Calculated properties

Q: What does PBEsol (partly with r2SCAN force constants) + T-matrix and Boltzmann transport give for a Hf-on-Be substitution in wurtzite BeO [P6_3mc] (defect charge +2, concentration 1e20 cm⁻³, carrier-phonon scattering not included) (remark: the same calculation in r2SCAN missed its lab check on dopants that give free carriers; the defect's scattering is probably a little low; rough, as a distortion around the defect is nearly unstable)?
A: The mean phonon-defect scattering rate (3 THz) is 740 ns⁻¹, the mean phonon-defect scattering rate (4 THz) is 210 ns⁻¹, the mean phonon-defect scattering rate (6 THz) is 93 ns⁻¹, the mean phonon-defect scattering rate (8 THz) is 96 ns⁻¹, the mean phonon-defect scattering rate (12 THz) is 120 ns⁻¹ and the mean phonon-defect scattering rate (16 THz) is 130 ns⁻¹.

Task: estimate the PBEsol (partly with r2SCAN force constants) + T-matrix and Boltzmann transport result for an As-on-O substitution in monoclinic HfO2 [P2_1/c] (threefold-coordinated O site, charge state -1, As displaced off-site on relaxation, free-carrier scattering neglected, defect concentration 1×10²⁰ cm⁻³) (remark: the same calculation in r2SCAN missed its lab check on dopants that give free carriers; the defect's scattering is probably a little low; the host's anharmonic force constants fit less well than usual).
Answer: mean phonon-defect scattering rate (1.5 THz) 9.6 ns⁻¹, mean phonon-defect scattering rate (2 THz) 70 ns⁻¹, mean phonon-defect scattering rate (3 THz) 89 ns⁻¹, mean phonon-defect scattering rate (4 THz) 88 ns⁻¹, mean phonon-defect scattering rate (6 THz) 130 ns⁻¹ and mean phonon-defect scattering rate (8 THz) 140 ns⁻¹

Task: estimate the HSE06 (partly with r2SCAN force constants) + T-matrix and Boltzmann transport result for a Li-on-Zn substitution in wurtzite ZnO [P6_3mc] (defect charge -1, concentration 1e20 cm⁻³, carrier-phonon scattering not included) (remark: the same calculation in r2SCAN missed its lab check on dopants that give free carriers; the defect's scattering is probably a little low).
Answer: mean phonon-defect scattering rate (1.5 THz) 0.98 ns⁻¹, mean phonon-defect scattering rate (2 THz) 2.9 ns⁻¹, mean phonon-defect scattering rate (3 THz) 23 ns⁻¹ and mean phonon-defect scattering rate (4 THz) 42 ns⁻¹

Q: What does HSE06 (partly with r2SCAN force constants) + T-matrix and Boltzmann transport give for a Mo-on-Si substitution in 4H-SiC (4H, Si(k) site, q = +2, defect concentration 1×10²⁰ cm⁻³, free-carrier scattering neglected) (remark: the same calculation in r2SCAN missed its lab check on dopants that give free carriers; the defect's scattering is probably a little low; from a small supercell, whose images affect the defect strongly)?
A: The mean phonon-defect scattering rate (2 THz) is 0.78 ns⁻¹, the mean phonon-defect scattering rate (3 THz) is 5.8 ns⁻¹, the mean phonon-defect scattering rate (4 THz) is 49 ns⁻¹, the mean phonon-defect scattering rate (6 THz) is 300 ns⁻¹, the mean phonon-defect scattering rate (8 THz) is 110 ns⁻¹ and the mean phonon-defect scattering rate (12 THz) is 91 ns⁻¹.

Q: What does HSE06 (partly with r2SCAN force constants) + T-matrix and Boltzmann transport give for Ta on B's site in BN [F-43m] (charge +2, no free-carrier scattering, 1e20 defects/cm³) (remark: the same calculation in r2SCAN missed its lab check on dopants that give free carriers; the defect's scattering is probably a little low; from a small supercell, whose images affect the defect strongly)?
A: The mean phonon-defect scattering rate (3 THz) is 49 ns⁻¹, the mean phonon-defect scattering rate (4 THz) is 1400 ns⁻¹, the mean phonon-defect scattering rate (6 THz) is 64 ns⁻¹, the mean phonon-defect scattering rate (8 THz) is 64 ns⁻¹, the mean phonon-defect scattering rate (12 THz) is 120 ns⁻¹ and the mean phonon-defect scattering rate (16 THz) is 140 ns⁻¹.

Task: estimate the r2SCAN + T-matrix and Boltzmann transport result for substitutional Y in alpha-Ge (1×10²⁰ cm⁻³ defects in the +1 charge state, Y displaced from the lattice site on relaxation, without phonon–carrier scattering) (remark: this method missed its lab check on dopants that give free carriers; rough, as an atom is too loosely held to be harmonic; sensitive to a small gap between the defect's levels).
Answer: mean phonon-defect scattering rate (0.5 THz) 0.41 ns⁻¹, mean phonon-defect scattering rate (1 THz) 160 ns⁻¹, mean phonon-defect scattering rate (1.5 THz) 66 ns⁻¹, mean phonon-defect scattering rate (2 THz) 130 ns⁻¹, mean phonon-defect scattering rate (3 THz) 98 ns⁻¹ and mean phonon-defect scattering rate (4 THz) 34 ns⁻¹

Q: What does PBEsol (partly with r2SCAN force constants) + T-matrix and Boltzmann transport give for an In-on-Ge substitution in rutile GeO2 [P4_2/mnm] (defect charge -1, concentration 1e20 cm⁻³, carrier-phonon scattering not included) (remark: the same calculation in r2SCAN missed its lab check on dopants that give free carriers; the defect's scattering is probably a little low)?
A: The mean phonon-defect scattering rate (1.5 THz) is 0.50 ns⁻¹, the mean phonon-defect scattering rate (2 THz) is 2.0 ns⁻¹, the mean phonon-defect scattering rate (3 THz) is 95 ns⁻¹, the mean phonon-defect scattering rate (4 THz) is 83 ns⁻¹, the mean phonon-defect scattering rate (6 THz) is 76 ns⁻¹ and the mean phonon-defect scattering rate (8 THz) is 100 ns⁻¹.

Q: What does HSE06 (partly with r2SCAN force constants) + T-matrix and Boltzmann transport give for a Ge-on-P substitution in zinc-blende InP [F-43m] (defect charge -1, concentration 1e20 cm⁻³, carrier-phonon scattering not included) (remark: the same calculation in r2SCAN missed its lab check on dopants that give free carriers; the defect's scattering is probably a little low)?
A: The mean phonon-defect scattering rate (0.5 THz) is 0.012 ns⁻¹, the mean phonon-defect scattering rate (1 THz) is 0.32 ns⁻¹, the mean phonon-defect scattering rate (1.5 THz) is 6.9 ns⁻¹, the mean phonon-defect scattering rate (2 THz) is 42 ns⁻¹ and the mean phonon-defect scattering rate (3 THz) is 30 ns⁻¹.

Task: estimate the PBEsol (partly with r2SCAN force constants) + T-matrix and Boltzmann transport result for the Pt interstitial in Si-I (neutral, defect concentration 1 × 10²⁰ cm⁻³) (remark: the same calculation in r2SCAN missed its lab check; from a small supercell, whose images affect the defect strongly; rough, as an atom is too loosely held to be harmonic; rough, as it relaxed to another structure than r2SCAN's; that move may be an artifact of one k-point; rough, as its distortion may be an artifact of one k-point).
Answer: mean phonon-defect scattering rate (1 THz) 9.6 ns⁻¹, mean phonon-defect scattering rate (1.5 THz) 30 ns⁻¹, mean phonon-defect scattering rate (2 THz) 470 ns⁻¹, mean phonon-defect scattering rate (3 THz) 95 ns⁻¹, mean phonon-defect scattering rate (4 THz) 120 ns⁻¹ and mean phonon-defect scattering rate (6 THz) 130 ns⁻¹

Q: What does r2SCAN + T-matrix and Boltzmann transport give for a La-on-Al substitution in wurtzite AlN (neutral, defect concentration 1 × 10²⁰ cm⁻³) (remark: this method missed its lab check)?
A: The mean phonon-defect scattering rate (2 THz) is 18 ns⁻¹, the mean phonon-defect scattering rate (3 THz) is 730 ns⁻¹, the mean phonon-defect scattering rate (4 THz) is 110 ns⁻¹, the mean phonon-defect scattering rate (6 THz) is 87 ns⁻¹, the mean phonon-defect scattering rate (8 THz) is 120 ns⁻¹ and the mean phonon-defect scattering rate (12 THz) is 110 ns⁻¹.

Task: estimate the PBEsol (partly with r2SCAN force constants) + T-matrix and Boltzmann transport result for Sn on In's site in bixbyite In2O3 [Ia-3] (S6-symmetric In site, charge +1, no free-carrier scattering, 1e20 defects/cm³) (remark: the same calculation in r2SCAN missed its lab check on dopants that give free carriers; the defect's scattering is probably a little low).
Answer: mean phonon-defect scattering rate (0.5 THz) 0.0021 ns⁻¹, mean phonon-defect scattering rate (1 THz) 0.031 ns⁻¹, mean phonon-defect scattering rate (1.5 THz) 0.16 ns⁻¹, mean phonon-defect scattering rate (2 THz) 0.51 ns⁻¹, mean phonon-defect scattering rate (3 THz) 6.4 ns⁻¹ and mean phonon-defect scattering rate (4 THz) 10 ns⁻¹

Q: What does r2SCAN + T-matrix and Boltzmann transport give for C on O's site in MgO [Fm-3m] (neutral, 2 unpaired electrons, 1e20 defects/cm³) (remark: this method missed its lab check; leaves out scattering by the defect's spin or reorientation; the change in the bonds probably reaches beyond the atoms calculated)?
A: The mean phonon-defect scattering rate (2 THz) is 0.40 ns⁻¹, the mean phonon-defect scattering rate (3 THz) is 2.3 ns⁻¹, the mean phonon-defect scattering rate (4 THz) is 8.1 ns⁻¹, the mean phonon-defect scattering rate (6 THz) is 45 ns⁻¹, the mean phonon-defect scattering rate (8 THz) is 74 ns⁻¹ and the mean phonon-defect scattering rate (12 THz) is 110 ns⁻¹.

Q: What does HSE06 (partly with r2SCAN force constants) + T-matrix and Boltzmann transport give for Pt on C's site in C [Fd-3m] (charge -1, 3 unpaired electrons, no free-carrier scattering, 1e20 defects/cm³) (remark: the same calculation in r2SCAN missed its lab check on dopants that give free carriers; leaves out scattering by the defect's spin or reorientation; from a small supercell, whose images affect the defect strongly)?
A: The mean phonon-defect scattering rate (4 THz) is 150 ns⁻¹, the mean phonon-defect scattering rate (6 THz) is 140 ns⁻¹, the mean phonon-defect scattering rate (8 THz) is 47 ns⁻¹, the mean phonon-defect scattering rate (12 THz) is 46 ns⁻¹, the mean phonon-defect scattering rate (16 THz) is 110 ns⁻¹ and the mean phonon-defect scattering rate (24 THz) is 120 ns⁻¹.

Q: What does HSE06 (partly with r2SCAN force constants) + T-matrix and Boltzmann transport give for an Au-on-Ge substitution in zinc-blende GeSi (ordered approximant, net defect charge -1 e, 1×10²⁶ defects/m³, e-ph scattering omitted) (remark: the same calculation in r2SCAN missed its lab check on dopants that give free carriers; rough, as its electronic state depends on the k-points; the real, disordered material conducts heat much less well; the force constants are rough)?
A: The mean phonon-defect scattering rate (0.5 THz) is 0.21 ns⁻¹, the mean phonon-defect scattering rate (1 THz) is 6.2 ns⁻¹, the mean phonon-defect scattering rate (1.5 THz) is 180 ns⁻¹, the mean phonon-defect scattering rate (2 THz) is 260 ns⁻¹, the mean phonon-defect scattering rate (3 THz) is 100 ns⁻¹ and the mean phonon-defect scattering rate (4 THz) is 81 ns⁻¹.

Task: estimate the r2SCAN + T-matrix and Boltzmann transport result for Er on Ga's site in β-Ga2O3 [C2/m] (octahedral Ga site, neutral, 1e20 defects/cm³) (remark: this method missed its lab check).
Answer: mean phonon-defect scattering rate (1.5 THz) 7.3 ns⁻¹, mean phonon-defect scattering rate (2 THz) 120 ns⁻¹, mean phonon-defect scattering rate (3 THz) 98 ns⁻¹, mean phonon-defect scattering rate (4 THz) 62 ns⁻¹ and mean phonon-defect scattering rate (6 THz) 54 ns⁻¹

Task: estimate the r2SCAN + T-matrix and Boltzmann transport result for a vacancy on O's site in alpha-Al2O3 [R-3c] (charge +2, no free-carrier scattering, 1e20 defects/cm³) (remark: this method missed its lab check on dopants that give free carriers; the defect's scattering is probably a little low; a lower structure may have been missed; this charge state may not be the stable one).
Answer: mean phonon-defect scattering rate (2 THz) 0.99 ns⁻¹, mean phonon-defect scattering rate (3 THz) 5.3 ns⁻¹, mean phonon-defect scattering rate (4 THz) 17 ns⁻¹, mean phonon-defect scattering rate (6 THz) 81 ns⁻¹, mean phonon-defect scattering rate (8 THz) 120 ns⁻¹ and mean phonon-defect scattering rate (12 THz) 160 ns⁻¹

Q: What does PBEsol (partly with r2SCAN force constants) + T-matrix and Boltzmann transport give for the F interstitial in c-BAs (defect charge -1, concentration 1e20 cm⁻³, carrier-phonon scattering not included) (remark: the same calculation in r2SCAN missed its lab check on dopants that give free carriers)?
A: The mean phonon-defect scattering rate (1.5 THz) is 0.18 ns⁻¹, the mean phonon-defect scattering rate (2 THz) is 0.62 ns⁻¹, the mean phonon-defect scattering rate (3 THz) is 4.5 ns⁻¹, the mean phonon-defect scattering rate (4 THz) is 25 ns⁻¹, the mean phonon-defect scattering rate (6 THz) is 20 ns⁻¹ and the mean phonon-defect scattering rate (8 THz) is 21 ns⁻¹.

Task: estimate the PBEsol (partly with r2SCAN force constants) + T-matrix and Boltzmann transport result for an Y-on-B substitution in zinc-blende BP (1 x 10^20 uncharged defects per cm³, yttrium relaxed away from the ideal site) (remark: the same calculation in r2SCAN missed its lab check; from a small supercell, whose images affect the defect strongly).
Answer: mean phonon-defect scattering rate (1.5 THz) 1.3 ns⁻¹, mean phonon-defect scattering rate (2 THz) 160 ns⁻¹, mean phonon-defect scattering rate (3 THz) 24 ns⁻¹, mean phonon-defect scattering rate (4 THz) 160 ns⁻¹, mean phonon-defect scattering rate (6 THz) 160 ns⁻¹ and mean phonon-defect scattering rate (8 THz) 150 ns⁻¹

Task: estimate the r2SCAN + T-matrix and Boltzmann transport result for a Sb-on-Sn substitution in rutile SnO2 (defect charge +1, concentration 1e20 cm⁻³, carrier-phonon scattering not included) (remark: this method missed its lab check on dopants that give free carriers; the defect's scattering is probably a little low).
Answer: mean phonon-defect scattering rate (1.5 THz) 0.054 ns⁻¹, mean phonon-defect scattering rate (2 THz) 0.20 ns⁻¹, mean phonon-defect scattering rate (3 THz) 2.6 ns⁻¹, mean phonon-defect scattering rate (4 THz) 7.4 ns⁻¹, mean phonon-defect scattering rate (6 THz) 18 ns⁻¹ and mean phonon-defect scattering rate (8 THz) 48 ns⁻¹

Task: estimate the r2SCAN + T-matrix and Boltzmann transport result for a N-on-P substitution in 3C-GaP (neutral, defect concentration 1 × 10²⁰ cm⁻³) (remark: this method missed its lab check).
Answer: mean phonon-defect scattering rate (0.5 THz) 0.0014 ns⁻¹, mean phonon-defect scattering rate (1 THz) 0.030 ns⁻¹, mean phonon-defect scattering rate (1.5 THz) 0.25 ns⁻¹, mean phonon-defect scattering rate (2 THz) 1.4 ns⁻¹ and mean phonon-defect scattering rate (3 THz) 23 ns⁻¹

Q: What does HSE06 (partly with r2SCAN force constants) + T-matrix and Boltzmann transport give for an In-on-Ga substitution in zinc-blende GaSb [F-43m] (neutral, defect concentration 1 × 10²⁰ cm⁻³) (remark: the same calculation in r2SCAN missed its lab check)?
A: The mean phonon-defect scattering rate (0.5 THz) is 0.015 ns⁻¹, the mean phonon-defect scattering rate (1 THz) is 0.54 ns⁻¹, the mean phonon-defect scattering rate (1.5 THz) is 33 ns⁻¹, the mean phonon-defect scattering rate (2 THz) is 24 ns⁻¹ and the mean phonon-defect scattering rate (3 THz) is 1.9 ns⁻¹.

Q: What does r2SCAN + T-matrix and Boltzmann transport give for C on Ga's site in zinc-blende GaAs [F-43m] (neutral, 1 unpaired electron, 1e20 defects/cm³) (remark: this method missed its lab check; leaves out scattering by the defect's spin or reorientation; the change in the bonds probably reaches beyond the atoms calculated)?
A: The mean phonon-defect scattering rate (0.5 THz) is 0.062 ns⁻¹, the mean phonon-defect scattering rate (1 THz) is 1.2 ns⁻¹, the mean phonon-defect scattering rate (1.5 THz) is 8.8 ns⁻¹, the mean phonon-defect scattering rate (2 THz) is 33 ns⁻¹, the mean phonon-defect scattering rate (3 THz) is 64 ns⁻¹ and the mean phonon-defect scattering rate (4 THz) is 27 ns⁻¹.

Q: What does PBEsol (partly with r2SCAN force constants) + T-matrix and Boltzmann transport give for Au on Ga's site in wurtzite GaN [P63mc] (charge +1, 3 unpaired electrons, no free-carrier scattering, 1e20 defects/cm³) (remark: the same calculation in r2SCAN missed its lab check on dopants that give free carriers; the defect's scattering is probably a little low; leaves out scattering by the defect's spin or reorientation; from a small supercell, whose images affect the defect strongly)?
A: The mean phonon-defect scattering rate (1 THz) is 0.40 ns⁻¹, the mean phonon-defect scattering rate (1.5 THz) is 6.1 ns⁻¹, the mean phonon-defect scattering rate (2 THz) is 280 ns⁻¹, the mean phonon-defect scattering rate (3 THz) is 37 ns⁻¹, the mean phonon-defect scattering rate (4 THz) is 37 ns⁻¹ and the mean phonon-defect scattering rate (6 THz) is 55 ns⁻¹.

Q: What does PBEsol (partly with r2SCAN force constants) + T-matrix and Boltzmann transport give for an As-on-N substitution in β-Si3N4 (N Wyckoff site 6h, neutral charge state, As displaced from the site on relaxation, defect density 1 × 10²⁰ cm⁻³) (remark: the same calculation in r2SCAN missed its lab check; this method makes the pure crystal's conductivity far too high)?
A: The mean phonon-defect scattering rate (2 THz) is 3.2 ns⁻¹, the mean phonon-defect scattering rate (3 THz) is 180 ns⁻¹, the mean phonon-defect scattering rate (4 THz) is 120 ns⁻¹, the mean phonon-defect scattering rate (6 THz) is 140 ns⁻¹, the mean phonon-defect scattering rate (8 THz) is 130 ns⁻¹ and the mean phonon-defect scattering rate (12 THz) is 130 ns⁻¹.